DFT results

With LAK on r2SCAN geometries, we obtain for an O atom (bonded to 1 Ga and 3 Zn at 1.95 to 2.18 Å) in amorphous InGaZnO4 (cooled at 3 K/ps) (defect-free, quenched sample 2) (remark: such values missed their lab check; a learned potential made the glass) a C_Q(¹⁷O) of -2.79 MHz.